{"compound": "methylated a-SiO₂ (SiOCH model) with 2.8 Si-CH₃ and 1.4 OH per nm²", "system": "reaction Si(nBu)(OH)3 → C4H11O3Si* + H* (by O-H scission, opening one of the surface's Si-O bonds; Si(nBu)(OH)3 = butyltrihydroxysilane), 1.45 nm² slab cell, gas phase at 10 Pa", "method": "transition-state theory on rev-vdW-DF2//r2SCAN+rVV10", "remark": "this method missed its lab check on sticking probabilities; one patch of a glass that a learned potential made; the slab may have a lower form", "activation energy for reaction out of the adsorbed state from the Arrhenius equation at 250 °C [eV]": 0.89, "log10 of the forward rate constant from the adsorbed state (s⁻¹) at 250 °C": 3.9, "log10 of the back-reaction rate constant in s⁻¹ at 250 °C": 2.4, "log10 of the forward turnover frequency in s⁻¹ at 250 °C, neglecting the reverse reaction": -2.5}
{"compound": "NH₂/NH-terminated amorphous Si₃N₄ (4.3 NH₂/nm², 4.3 NH/nm²)", "system": "reaction N-H* + Ru(EtCp)(dmpd) → N-Ru(EtCp)* + Hdmpd (Ru(EtCp)(dmpd) = (2,4-dimethylpentadienyl)(ethylcyclopentadienyl)ruthenium), 1.16 nm² slab cell, gas phase at 10 Pa", "method": "transition-state theory on r2SCAN+rVV10", "remark": "this method missed its lab check on sticking probabilities; crowded by its periodic images; its edge-sharing tetrahedra may be unusually reactive; one patch of a glass that a learned potential made; the saddle may be that of another motion; the slab has a lower form", "activation energy for reaction out of the adsorbed state from the Arrhenius equation at 250 °C [eV]": 1.25, "log10 of the prefactor of the reaction from the adsorbed state in s⁻¹ at 250 °C": 13.5, "log10 of the forward rate constant from the adsorbed state (s⁻¹) at 250 °C": 1.5, "log10 of the back-reaction rate constant in s⁻¹ at 250 °C": 9.0, "log10 of the forward turnover frequency in s⁻¹ at 250 °C, neglecting the reverse reaction": -4.3}